crystal, symmetry, functional, result
monoclinic K₃Y₂ScS₆, C2/m, r²SCAN+rVV10, zz component of the Y electric-field-gradient tensor in its principal axis system 2.25 ×10²¹ V/m²; EFG asymmetry parameter η at the Y site 0.01; zz component of the Sc electric-field-gradient tensor in its principal axis system 0.30 ×10²¹ V/m²; EFG asymmetry parameter η at the Sc site 0.06; magnitude of the Sc quadrupole coupling constant 1.61 MHz; highest NQR transition frequency for Sc 0.345 MHz
Ta2Si2O8(SO4), Cc, r²SCAN, zz component of the S electric-field-gradient tensor in its principal axis system -1.89 ×10²¹ V/m²; EFG asymmetry parameter η at the S site 0.46; magnitude of the S quadrupole coupling constant 3.17 MHz; highest NQR transition frequency for S 1.64 MHz